Simulation summary

Q: What does r2SCAN give for Sr3FeN3 (space group Cmcm)?
A: The volume is 18.0 Å³/atom.

Task: estimate the r2SCAN result for CsThMo2O8Cl (space group P21/c).
Answer: ΔEf -2.64 eV/atom

Task: estimate the r2SCAN result for YSc3Zn8 (space group P3m1).
Answer: ε′(633 nm) -5.7 and imaginary dielectric function ε2(633 nm) 14

Task: estimate the r2SCAN result for V3MnRu4 (space group Pmmm).
Answer: average volume of vanadium atoms by Bader partitioning 9.2 Å³, average volume of manganese atoms by Bader partitioning 10.4 Å³ and average volume of ruthenium atoms by Bader partitioning 17.4 Å³

Task: estimate the r2SCAN result for V2Pd3 (space group I4/mmm).
Answer: shear modulus 69.2 GPa, Young's modulus E 181 GPa, Poisson ratio (ν) 0.31, calculated density 9.62 g/cm^3, bulk modulus B 156 GPa and universal elastic anisotropy (AU) 1.6

Task: estimate the r2SCAN result for MgIr8 (space group I4/mmm).
Answer: Fermi-level density of states g(EF) in the presence of SOC 0.74 per eV per atom and cohesive energy with SOC 5.92 eV/atom

Q: What does r2SCAN give for CaMgPt2Ge2 (space group P-3m1)?
A: The CIE 1976 lightness is 80, the a* is 3, the yellowness (b*) is 22 and the CIELAB chroma C* is 22.

Task: estimate the r2SCAN result for Ba4SrSn5O15 (space group R-3m).
Answer: Pugh ratio (K/G) 1.57, longitudinal acoustic velocity 6.51 km/s, S-wave velocity VS 3.82 km/s, average sound velocity 4.24 km/s, Debye temperature (ΘD) 524 K and theoretical minimum κL 1.4 W/m-K

Task: estimate the r2SCAN result for lead aluminate (PbAl2O4) (space group Ama2).
Answer: energy separation ΔE to the next valence band 0.07 eV

Task: estimate the r2SCAN result for Ta6NbPd (space group Cmmm) (remark: metallic, and in good metals electrons carry most of the heat).
Answer: Pugh ratio (K/G) 3.68, longitudinal acoustic velocity 4.24 km/s, S-wave velocity VS 1.89 km/s, average sound velocity 2.13 km/s, Debye temperature (ΘD) 245 K and theoretical minimum κL 0.66 W/m-K

Task: estimate the r2SCAN result for BaBeSiO4 (space group Cm).
Answer: bulk modulus B0 96 GPa

Q: What does r2SCAN+rVV10 give for La3SbP (space group Pnma)?
A: The plasma frequency is 1.54 eV, the rms band velocity at the Fermi level is 2.35 ×10⁵ m/s, the electrical resistivity times electron MFP is 52.8 ×10⁻¹⁶ Ω m², the minimum unscreened plasma frequency is 1.07 eV, the ωp,max is 1.83 eV and the resistivity scaling figure of merit ρλ for the best axis is 38.6 ×10⁻¹⁶ Ω m².

Task: estimate the r2SCAN result for WCrMnGa (space group F-43m).
Answer: imaginary part of the dielectric constant due to interband transitions at 0.5 eV 30, imaginary part of the dielectric constant due to interband transitions at 0.75 eV 12, imaginary part of the dielectric constant due to interband transitions at 1 eV 13, imaginary part of the dielectric constant due to interband transitions at 1.25 eV 12, imaginary part of the dielectric constant due to interband transitions at 1.5 eV 18 and imaginary part of the dielectric constant due to interband transitions at 2 eV 24

Task: estimate the r2SCAN result for the Mössbauer signal from 155Gd nuclei in GdRu2SiP (space group I4mm).
Answer: isomer shift δ at the Gd site referred to a source embedded in SmPd3 0.49 mm/s, Gd quadrupole interaction eQV_zz -6.15 mm/s, Vzz at the Gd nucleus -14.0 ×10²¹ V/m² and EFG asymmetry parameter η at the Gd site 0.01

Task: estimate the r2SCAN result for PdAuTeO6 (space group C2/c).
Answer: electron effective mass at 19° from c* 0.84 m0, electron mass 19° off the a-axis 1.1 m0 and electron effective mass me* along the b direction 3.0 m0

Q: What does r2SCAN+rVV10 give for Ba2MnSnSe5 (space group Cmc21)?
A: The Mn spin moment magnitude (with SOC) is 4.40 Bohr magnetons.

Task: estimate the r2SCAN+rVV10 result for magnesium fluoroborate (Mg(BF4)2) (space group C2/m).
Answer: rate of change of the band gap with pressure 155 meV/GPa, theoretical derivative of the band gap with respect to ln V -2.92 eV, theoretical volume deformation potential of the minimum direct band gap -2.73 eV and bulk modulus B 18.9 GPa

Q: What does r2SCAN+U shifted to the HSE06 gap give for Cs3Rb3NiF8 (space group R-3m)?
A: The direct-transition absorption onset at α = 1 × 10⁴ cm⁻¹ is 5.96 eV, the theoretical absorption threshold measured from the band-gap energy is 1.23 eV, the direct-transition absorption onset at α = 10 × 10⁴ cm⁻¹ is 8.33 eV, the direct absorption coefficient at 589 nm is 0.00 per μm and the ideal solar cell efficiency η (thickness L = 0.5 μm, direct absorption) is 0.0 %.

Q: What does HSE06 give for Ca2FeWO6 (space group P1)?
A: The magnitude of the largest Fe magnetic moment within atomic spheres is 3.43 Bohr magnetons.

Task: estimate the r2SCAN+U result for Y2MoO5 (space group Pnma).
Answer: depth of the opposite-spin VBM below the overall VBM 1.66 eV and fully spin-polarised energy range at the bottom of the conduction band 0.14 eV

Task: estimate the r2SCAN result for Al2SnO5 (space group Cmcm).
Answer: elastic stiffness constant C44 86.1 GPa, elastic stiffness constant C55 117 GPa and elastic stiffness constant C66 69.8 GPa

Q: What does r2SCAN give for VCrMn2 (space group P4/mmm)?
A: The average volume of vanadium atoms by Bader partitioning is 12.1 Å³, the average volume of chromium atoms by Bader partitioning is 13.6 Å³ and the average volume of manganese atoms by Bader partitioning is 14.8 Å³.

Task: estimate the r2SCAN+U+rVV10 shifted to the HSE06 gap result for InCrSnCl6 (space group P312).
Answer: n(E ⊥ c) at 589 nm 2.39 and n (E ∥ c, λ = 589 nm) 2.37

Task: estimate the r2SCAN result for Sc3MoB7 (space group Cmcm).
Answer: ε′(633 nm) 6.7 and imaginary dielectric function ε2(633 nm) 17